delafossite copper aluminum oxide in R$\bar{3}$m, -2.4% (0001) biaxial strain by DFT (PBE) => (0001) out-of-plane strain 0.735 %
O$_{8}$Ru$_{3}$W in R$\bar{3}$, +0.8% (0001) biaxial strain by DFT (PBEsol) => (0001) out-of-plane strain -0.795 %
CdK$_{2}$O$_{6}$Se$_{2}$ in R$\bar{3}$m, +0.5% (0001) biaxial strain by DFT (PBE) => (0001) out-of-plane strain -0.330 %
ordered Mg$_{0.5}$Zn$_{0.5}$O in R$\bar{3}$m, -1.2% (0001) biaxial strain by DFT (PBEsol) => (0001) out-of-plane strain 0.752 %
Al$_{5}$Ir in R$\bar{3}$c, -1.6% (0001) biaxial strain by DFT (PBEsol) => (0001) out-of-plane strain 1.667 %
Pd6Ge2Si in P-62m, +1.2% biaxial strain in the (0001) plane by DFT (PBE) => (0001) out-of-plane strain -1.788 %
4H-silicon carbide in P6$_{3}$mc, -1.2% (0001) biaxial strain by DFT (PBEsol) => (0001) out-of-plane strain 0.246 %
AlGaO$_{3}$ in R32, -1% (0001) biaxial strain by DFT (PBEsol) => (0001) out-of-plane strain 0.652 %
Al$_{2}$LuO$_{6}$Y in R32, +1% (0001) biaxial strain by DFT (PBE) => (0001) out-of-plane strain -0.476 %
CN$_{4}$Ti$_{4}$V in R3m, +0.75% (0001) biaxial strain by DFT (PBE) => (0001) out-of-plane strain -0.491 %
Co$_{3}$NiSi$_{8}$ in R$\bar{3}$m, +2% (0001) biaxial strain by DFT (PBE) => (0001) out-of-plane strain -1.342 %
Ag$_{9}$BiInSn in P3m1, -1% (0001) biaxial strain by DFT (PBE) => (0001) out-of-plane strain 1.143 %
magnesium metastannate (MgSnO$_{3}$) in R3m, +1% (0001) biaxial strain by rev-vdW-DF2 => (0001) out-of-plane strain -1.235 %
Bi$_{2}$InSbTe$_{6}$ in R3m, +2.4% (0001) biaxial strain by PBE+D3(BJ) => (0001) out-of-plane strain -2.945 %
Bi$_{2}$GeSnTe$_{5}$ in R3m, -2.4% (0001) biaxial strain by rev-vdW-DF2 => (0001) out-of-plane strain 2.290 %
MoNbS$_{8}$W$_{2}$ in P3m1, +1.6% (0001) biaxial strain by PBE+D3(BJ) => (0001) out-of-plane strain -0.459 %
Ga$_{7}$Te$_{10}$ in R32, -1% (0001) biaxial strain by DFT (PBE) => (0001) out-of-plane strain 0.363 %
S$_{4}$TaW in P$\bar{6}$m2, -1.5% (0001) biaxial strain by PBE+D3(BJ) => (0001) out-of-plane strain 0.348 %
HfZrMo4N6 in R3, +1.6% biaxial strain in the (0001) plane by DFT (PBE) => (0001) out-of-plane strain -0.787 %
SSeV in P3m1, +1% (0001) biaxial strain by PBE+D3(BJ) => (0001) out-of-plane strain -0.703 %
C$_{2}$SiTi in R3m, +1% (0001) biaxial strain by DFT (PBEsol) => (0001) out-of-plane strain -0.552 %
HfMoN2 in P-3m1, -1.5% biaxial strain in the (0001) plane by DFT (PBE) => (0001) out-of-plane strain 0.764 %
GaI$_{3}$O$_{9}$ in P6$_{3}$, +1.2% (0001) biaxial strain by DFT (PBE) => (0001) out-of-plane strain -1.431 %
beta-silicon nitride, -2% (0001) biaxial strain by DFT (PBEsol) => (0001) out-of-plane strain 0.954 %
Ge$_{2}$PbSi in P3m1, -0.75% (0001) biaxial strain by DFT (PBE) => (0001) out-of-plane strain 0.402 %
CdCl2-type nickel chloride, -1% (0001) biaxial strain by PBE+D3(BJ) => (0001) out-of-plane strain 0.660 %
HfSiC2 in R3m, +1.5% biaxial strain in the (0001) plane by DFT (PBEsol) => (0001) out-of-plane strain -0.801 %
SnSiGe2 in P3m1, +0.75% biaxial strain in the (0001) plane by DFT (PBEsol) => (0001) out-of-plane strain -0.241 %
In$_{6}$N$_{5}$P in P3m1, +0.8% (0001) biaxial strain by DFT (r2SCAN) => (0001) out-of-plane strain -0.609 %
ordered Mg$_{0.25}$Cd$_{0.25}$Zn$_{0.5}$O in R3m, -1.5% (0001) biaxial strain by DFT (PBE) => (0001) out-of-plane strain 1.105 %
ordered W$_{0.5}$Mo$_{0.5}$Ru$_{3}$ in P$\bar{6}$m2, +2% (0001) biaxial strain by DFT (PBEsol) => (0001) out-of-plane strain -1.252 %
2H-WSe2 in P63/mmc, -2.4% biaxial strain in the (0001) plane by PBE+D3(BJ) => (0001) out-of-plane strain 0.948 %